| compound | case | method | remark | result |
|---|---|---|---|---|
| uncovered Pt(111) substrate | one impact of a neutral 6.8 eV Xe atom, 45° off normal, 0 K slab, initial line of flight 1.69 and 0.41 Å from two Pt atoms of the top layer, depth z positive into the slab from the outermost host atom | r²SCAN molecular dynamics | one trajectory, not a mean | depth of the incident particle at 1.3 fs -4.27 Å; depth of the incident particle at 24 fs -3.76 Å; depth of the incident particle at 44.4 fs -3.30 Å; depth of the incident particle at 64.8 fs -2.84 Å; depth of the incident particle at 85.6 fs -2.39 Å; depth of the incident particle at 104 fs -2.10 Å |
| H-terminated Si(001)-(2×1) | band of the bend of SiH bonded to three Si (4 modes per cell) at the reacting site before the step BH3(g) + H* → BH2* + H2(g) (at a surface Si atom), cell area 2.4 nm² | r²SCAN+rVV10 | not checked against measurements; this method's intensities are noisy on Si and Ge, and weak ones by twofold or more | infrared band strength per cell for out-of-plane polarisation 0.5 km/mol |
| a-InGaZnO (In:Ga:Zn = 2:2:1) | O atom (neighbours In at 2.11 Å (which has 6 O), In at 2.16 Å (6 O), In at 2.27 Å (6 O), In at 2.39 Å (6 O)), sample 3, generated by quenching, no defect introduced, smeared by 1 eV, energy axis anchored to the peak position measured for ZnO | r²SCAN with half a core hole | such values missed their lab check; a learned potential made the glass | O K-edge XANES onset energy at σ = 0.25 Mb 531.23 eV; center of gravity of the O K-edge absorption from 528 to 548 eV 538.43 eV; oxygen K-edge absorption peak energy (1st of 3 peaks) 532.7 eV; energy of the 2nd of 3 maxima in the oxygen K-edge X-ray absorption spectrum 538.1 eV; E_peak (O K-edge absorption, peak 3 of 3) 543.5 eV |
| a-InGaZnO (In:Ga:Zn = 3:1:1) | O atom (bonded to 3 In; to 4 In without the defect; 2.96 Å from the defect) at an O vacancy (charge 0; the missing O was bonded to 1 In and 3 Zn; nearest metals In at 1.2 Å, Zn at 2.0 Å, Zn at 2.4 Å, Zn at 2.8 Å and Zn at 3.3 Å) | r2SCAN | not checked against measurements; a learned potential made the glass; with the core hole its sign may differ | ΔEB(O 1s, initial state) with respect to the pristine-film O average -0.10 eV; defect-induced initial-state shift in the O 1s binding energy of the same atom -0.46 eV |
| Mn_Ni substitutional defect at the coincidence interface between NiAl(110) and O-terminated SiO2(0001) (α-quartz) | solute on an Ni site 1.3 Å from the interface, one per 1.74 nm², 15:8 cell match, 30° rotation, SiO2 strain 2.9% and 0.8% | r2SCAN | not checked against measurements; an idealized interface, with no sites tried inside the SiO2; the partner has distorted | segregation energy E_seg (zero: solute substituting in bulk NiAl, negative: bound) -1.26 eV |
| He–Os pair (neutral atoms, isolated) | spin-polarized (unrestricted), lowest state found | scalar-relativistic MP2 | unlike r2SCAN's | difference between the numbers of majority- and minority-spin electrons at 0.8 Å 2; difference between the numbers of majority- and minority-spin electrons at 0.9 Å 2; difference between the numbers of majority- and minority-spin electrons at 1 Å 2; difference between the numbers of majority- and minority-spin electrons at 1.1 Å 2; difference between the numbers of majority- and minority-spin electrons at 1.2 Å 2; difference between the numbers of majority- and minority-spin electrons at 1.6 Å 4 |
| a free-standing (001) film of 6 cation layers cut from polar orthorhombic (Pca21) HfO2 | polar axis c, 1×2 cell, with 2 × (OH⁻ added on the positive face and H⁺ added on the negative face), doped with 1 Zr for Hf per 52 Å² cell, dopants in the outermost cation layer at the polarization's negative face | one-shot HSE06 on r²SCAN+rVV10 orbitals and geometries | not checked against measurements | solution energy (taking up monoclinic ZrO2 and giving off monoclinic HfO2) -0.126 eV per Zr |
| interstitial H in a non-crystalline In-Ga-Zn mixed oxide (In:Ga:Zn = 1:1:2 by moles of metal) | 2-Zn environment, 7-site mean | HSE06 | a learned potential made the glass; probably too shallow; leaves out levels buried in the valence band | filled Kohn-Sham level of H relative to the conduction band minimum, charge -1 -1.95 eV |
| InGaZnO4 (amorphous) | 14 O atoms (those within 4 Å of the defect) at interstitial H (charge -1; as H on metal; nearest metals Ga at 1.8 Å, In at 2.0 Å, Ga at 2.9 Å, In at 2.9 Å and In at 3.0 Å) | r2SCAN | not checked against measurements; a learned potential made the glass; usually not the lowest form at this charge; without the cell's charged background, about 0.2 eV higher per unit of positive charge | average initial-state O 1s core-level binding energy shift relative to the same atoms in the defect-free structure -0.17 eV |
| dissociative electron attachment to gas-phase InF2Cl yielding F⁻ and InFCl | - | CCSD(T)//ωB97X-D3(BJ) | not checked against measurements | thermochemical threshold at 0 K 1.15 eV |
| gas-phase oxidative addition of Si2H6 to [Ir(acac)(cod)] to give [Ir(SiH3)2(acac)(cod)] | acac: acetylacetonate, cod: 1,5-cyclooctadiene | transition-state theory with Eckart tunneling on PBE0-D3(BJ)//ωB97X-D3(BJ) | the same calculation in ωB97M-V missed its lab check on rates; may be far slower at low pressure | base-10 logarithm of the limiting high-pressure rate constant k∞ in cm³ molecule⁻¹ s⁻¹ at 100 °C -21.0; base-10 logarithm of the limiting high-pressure rate constant k∞ in cm³ molecule⁻¹ s⁻¹ at 200 °C -19.8; base-10 logarithm of the limiting high-pressure rate constant k∞ in cm³ molecule⁻¹ s⁻¹ at 300 °C -19.0; base-10 logarithm of the limiting high-pressure rate constant k∞ in cm³ molecule⁻¹ s⁻¹ at 400 °C -18.4 |
| delta-TiN | B hopping between interstitial positions, path: the lowest for long-range travel | RPBE | a rival form or path lies close; not checked against measurements | lowest eigenvalue of the saddle-point elastic dipole tensor relative to the orientation-averaged ground state (positive for lattice expansion) -2.8 eV; middle principal value of the elastic dipole difference between the transition state and the orientational average of the ground state, positive for expansion -2.8 eV; largest principal value of the saddle-point elastic dipole tensor relative to the orientationally averaged ground-state dipole tensor (positive for lattice expansion) 15.8 eV |